Calculated properties

r2SCAN+rVV10 run on unsupported (011) nanosheet comprising 4 cationic layers of orthorhombic Pca21-HfO2, polar axis ∥ c, 1×2 cell (74 Å²), 1 O²⁻ per cell adsorbed on the (+) face and as many removed from the (−) face, signs from as-cut P (remark: not checked against measurements) finished: parent-crystal ΔE vs. bulk monoclinic (P21/c) = 44.8 meV per cation
r2SCAN+rVV10 run on freestanding ZrO2 membrane with (100) faces and 8 cation layers, derived from the tetragonal P42/nmc polymorph, Miller indices based on a 3.6 × 3.6 × 5.2 Å unit cell, each surface carrying 1 extra O in peroxide form per 37 Å² cell (remark: not checked against measurements) finished: parent-crystal ΔE vs. bulk monoclinic (P21/c) = 60.9 meV per cation